Calculated properties

delafossite AlCuO2 [R-3m, No. 166], bismuth-for-copper substitution (Bi_Cu), 1 out of 13 | r2SCAN meta-GGA | substitutional energy 1.95 eV
monoclinic F4NaV [P2_1/c, No. 14] | B3LYP (remark: doubtful) | calculated largest eigenvalue gap in the neighborhood of the Fermi level 3.248 eV
rhombohedral CoO6Sc2Sn [R3, No. 146], phosphorus-for-oxygen substitution (P_O) (site 1 of 2), 1 out of 24 | r2SCAN meta-GGA | substitutional energy 6.66 eV
(010)-oriented monoclinic Cd2Se2Te3Zn3 surface [Cm, No. 8], 4.3 Å thick film | HSE06 hybrid DFT | average distance from each atom to its closest neighbor 2.511 Å | slab thickness between the outermost nuclei 3.198 Å | minimum interatomic distance 2.410 Å
cubic Al3Np [Pm-3m, No. 221], neutral aluminum vacancy (V_Al), 32 atoms/cell | DFT (PBEsol) | mean radial displacement of the defect's first coordination shell (positive outward) -0.004 Å | maximum host-atom displacement 0.053 Å
monoclinic AsGa4N2P [Pm, No. 6] | PBEsol+D3(BJ) | DOS within ~0.4 eV of E_F 0.090 states/eV per atom
CuSe2Cl [P21/c], sheet, 3 layers | rVV10 | cleaving energy 0.38 J m⁻²
(10-10)-oriented rhombohedral ordered Ta1.5Nb1.5Pt surface [R32, No. 155], 8.4 Å thick film | HSE06 hybrid DFT (remark: doubtful: it includes the strain energy of another functional's geometry) | E_surf 2.79 J m⁻²
Mn2Rh3Ge [P-3m1] | DFT (PBEsol) | DOS within ~0.2 eV of E_F 0.307 states/eV per atom | spin polarization near the Fermi level 60.04 % | G_H 95.83 GPa | modulus of elasticity (Hill average) 250.7 GPa | elastic stiffness constant C11 362.0 GPa | elastic stiffness constant C12 159.0 GPa
(10-10)-oriented hexagonal Ca6NiSb2 surface [P-62m, No. 189], 14.2 Å thick film | SevenNet-l3i5 (machine-learned potential) | E_surf 0.37 J m⁻²
tetragonal Fe4Pd5 [I4/mmm, No. 139], cobalt-for-iron substitution (Co_Fe), 1 out of 12 | DFT (PBEsol) (remark: doubtful: the result may have an error that comes from the set-up or the analysis) | substitutional energy -0.02 eV
tetragonal Al4GePt3Sr2 [P-4m2, No. 115], lead-for-germanium substitution (Pb_Ge), 1 out of 4 | MS-PBEl | DOS within ~0.4 eV of E_F 0.474 states/eV per atom